HSE06 predicts that SrAg6Si2 (space group P4/mmm) (remark: without LO-TO splitting) has a highest-frequency Γ mode without LO–TO splitting of 385 cm⁻¹.
r2SCAN gives BiTaO4 (space group Cmc21) a Debye temperature from elastic constants of 304.6 K.
r2SCAN gives ZrTiPt10P2 (space group I4/mmm) an atomic volume of 15.6 Å^3/atom.
PBEsol predicts that URhIn (space group P$\bar{6}$2m, no. 189) (under biaxial strain of +1% in the (0001) plane) has a net magnetic moment μ of 0.60 μB per atom.
PET-MAD-S 1.6+D3(BJ) (machine-learned potential) predicts that C$_{6}$H$_{5}$FN$_{2}$ (space group P$\bar{1}$, no. 2) has an atomic volume of 10.0 Å^3/atom.
PBEsol gives Sc$_{5}$SbBi$_{4}$ (space group I4/m, no. 87) an enthalpy of formation of -0.78 eV atom⁻¹.
PET-OMat-S (machine-learned potential) predicts that CrCo3S4 (space group P-43m) has an atomic volume of 17.0 Å^3/atom.
LDA gives FeOI (space group P2/c, no. 13) a net magnetic moment μ of 0.00 μB per atom.
RPA@r2SCAN predicts that Cr$_{2}$C (space group I4/mcm, no. 140) (remark: doubtful: it includes the strain energy of another functional's geometry) has an enthalpy of formation of 0.04 eV atom⁻¹.
PET-OMat-S (machine-learned potential) predicts that Ga5N2P2Sb (space group I-4m2) has an elastic stiffness constant C$_{44}$ of 50.16 GPa, a VRH Poisson's ratio of 0.288, a longitudinal wave speed c$_{L}$ in a polycrystal of 5.188 km s⁻¹, a S-wave velocity of the polycrystalline material of 2.833 km s⁻¹ and a Debye temperature from elastic constants of 356.8 K.
HSE06 gives Hf$_{5}$C$_{4}$S (space group R$\bar{3}$m, no. 166) an enthalpy of formation of -1.18 eV atom⁻¹.
HSEsol gives Fe$_{3}$Co$_{2}$ (space group C2/c, no. 15) an electronic density of states near the Fermi level (within about 0.2 eV) of 0.823 states/eV per atom.
PBEsol predicts that TaVP$_{2}$O$_{10}$ (space group P4mm, no. 99) (under 4 GPa) has an atomic volume of 11.2 Å^3/atom.
r2SCAN+D3(BJ) gives Hf4ZrS8Te2 (space group C2/m) (at 0.5 GPa) an atomic volume of 24.2 Å^3/atom.
r2SCAN predicts that Sn3Ge2Si7 (space group P3m1) (+2% biaxial strain in the (11-20) plane) has a unit cell dimension a of 4.130 Å, a c-axis lattice parameter of 20.40 Å, a density of 3.903 g/cm3, an avg. NN distance r$_{NN}$ of 2.456 Å, a shortest Si–X distance (X in the first shell) of 2.371 Å and a maximum first-shell bond length around silicon of 2.646 Å.
r2SCAN+rVV10 predicts that CaPbTl$_{2}$Se$_{2}$I$_{2}$ (space group R3m, no. 160) has a directional harmonic mean hole mass ⟨1/m$_{h}$*⟩⁻¹ of 0.360 m₀.
PBEsol predicts that MgNiGaO$_{4}$ (space group Imma, no. 74) (remark: doubtful: two programs disagree under PBEsol) has a maximum spin magnetic moment on a single atom of 0.727 μ_B.
MACE-MPA-0 (machine-learned potential) gives Ni$_{3}$Pd (space group I4/mmm, no. 139) an atomic volume of 12.1 Å^3/atom.
optB88-vdW predicts that AgNCO (space group R3m, no. 160) (remark: without LO-TO splitting) has a highest-frequency Γ mode without LO–TO splitting of 2104 cm⁻¹.
rVV10 gives In$_{7}$GaSe$_{5}$S$_{3}$ (space group P3m1, no. 156) a Hill shear modulus of 13.64 GPa, a Hill Young's modulus E$_{H}$ of 35.38 GPa, an elastic stiffness constant C$_{11}$ of 63.15 GPa, an elastic stiffness constant C$_{12}$ of 21.52 GPa, an elastic stiffness constant C$_{13}$ of 15.07 GPa and an elastic stiffness constant C$_{33}$ of 40.34 GPa.
HSE06 predicts that Au2In2Sb (space group P3m1) (remark: doubtful: it includes the strain energy of another functional's geometry) has an enthalpy of formation of -0.02 eV atom⁻¹.
WC gives CrNi$_{6}$Sb (space group P4/mmm, no. 123) a net magnetic moment μ of 0.32 μB per atom.
N12 gives wurtzite ZnTe (space group P63mc) (-1.6% biaxial strain in the (10-10) plane) a directional harmonic mean hole mass ⟨1/m$_{h}$*⟩⁻¹ of 0.253 m₀, an E(ε) − E(0) of 4.377 meV/atom and an average in-plane normal stress (+ tensile, − compressive) of -1.546 GPa. In experiments on unstrained ZnTe (F-43m), the hole mass is 0.65 m_e (298 K).
HSE06 predicts that Sn₂Ge₂SeSTe₂ (space group Pm) (under 1 GPa) has a maximum first-shell bond length around selenium of 3.017 Å and a ΔV/V$_{0}$ of -2.832 %.